Simulation summary

compound & space group & case & theory & remark & result \\
\hline
ZrN(100), bare before modification, with each of 2.4 N per nm² replaced by 3 F & - & A = 0.84 nm² per surface cell & rev-vdW-DF2//r2SCAN+rVV10 & - & vacuum level relative to the Fermi level 5.06 eV; work function shift with respect to the unmodified surface 2.33 eV \\
CHC adsorbates on η2-CuAl(001) with Al/Cu termination, b < c < a axis convention & - & lateral cell area: 1.23 nm² & rev-vdW-DF2 & the surface itself rearranges & surface work function at 4.1 adsorbates/nm² 3.93 eV; adsorbate Bader charge, averaged over the adlayer, at 4.1 adsorbates/nm² -1.52 e; surface work function at 5.7 adsorbates/nm² 3.69 eV; adsorbate Bader charge, averaged over the adlayer, at 5.7 adsorbates/nm² -1.58 e; surface work function at 8.1 adsorbates/nm² 3.38 eV; adsorbate Bader charge, averaged over the adlayer, at 8.1 adsorbates/nm² -1.45 e \\
S-adsorbed Ir(100) (θ = 6.8 S/nm², initially adsorbate-free surface) & - & A = 1.18 nm² per surface cell & RPBE//r2SCAN+rVV10 & r2SCAN+rVV10 missed its lab check on level shifts & vacuum level relative to the Fermi level 4.73 eV; work function shift with respect to the unmodified surface -0.67 eV \\
Ta2N & P-3m1 & free-standing 1.87 nm thick (01-11) film, 24 atomic layers, both faces Ta-terminated and cut 0.18 Å above the next N layer & RPBE on rescaled r2SCAN geometries & this method missed its lab check on elements' work functions & workfunction ϕ 3.66 eV \\
F-adsorbed Au(100) (θ = 23.8 F/nm², initially adsorbate-free surface) & - & A = 1.34 nm² per surface cell & RPBE//r2SCAN+rVV10 & a rebuilt layer, which a real surface needn't reach; r2SCAN+rVV10 missed its lab check on level shifts & vacuum level relative to the Fermi level 7.34 eV; work function shift with respect to the unmodified surface 2.49 eV \\
adlayer of NO on Al-terminated D023-ZrAl3(110) & - & lateral cell area: 1.47 nm² & rev-vdW-DF2 & the surface itself rearranges; at best metastable in rev-vdW-DF2; lies above a mixture of thinner and denser layers in rev-vdW-DF2 & surface work function at 6.8 adsorbates/nm² 5.14 eV \\
Ta2Si & I4/mcm & freestanding 1.76 nm thick membrane with (101) surface orientation, made, 27 atomic layers, Ta termination top and bottom, bulk-truncated d12(Ta–Si) = 0.34 Å & PBEsol on rescaled r2SCAN geometries & this method missed its lab check on elements' work functions & workfunction ϕ 4.09 eV \\
NbSi2 & P6222 & free-standing [10-10] nanowire (d = 0.82 nm), 30 atoms/cell, cell formula Nb10Si20 & RPBE on rescaled r2SCAN geometries & this method missed its lab check on elements' work functions & workfunction ϕ 4.05 eV \\
O-adsorbed Ag(100) (θ = 3.0 O/nm², initially adsorbate-free surface) & - & A = 1.33 nm² per surface cell & RPBE//r2SCAN+rVV10 & r2SCAN+rVV10 missed its lab check on level shifts & vacuum level relative to the Fermi level 4.68 eV; work function shift with respect to the unmodified surface 0.63 eV \\
Ni2Si & Pnma & freestanding 0.92 nm thick membrane with (010) surface orientation, made, 5-atomic-layer-thick film & RPBE on rescaled r2SCAN geometries & this method missed its lab check on elements' work functions & workfunction ϕ 4.77 eV \\
Br-adsorbed Rh(111) (θ = 8.0 Br/nm², initially adsorbate-free surface) & - & A = 0.75 nm² per surface cell & r2SCAN+rVV10 & r2SCAN+rVV10's magnetism here may be an artefact; this method missed its lab check on level shifts & vacuum level relative to the Fermi level 5.33 eV; work function shift with respect to the unmodified surface 0.09 eV \\
TiSi2 & Fddd & free-standing 0.62 nm thick (010) film, with a the shortest axis and c the longest, 9 atomic layers, both faces Si-terminated and cut 0.72 Å above the next Ti layer, with 4.9 O atoms/nm² adsorbed in an ordered layer on the top face & PBEsol on rescaled r2SCAN geometries & this method missed its lab check on elements' work functions & mean work function φ (upper and lower surfaces) 4.84 eV \\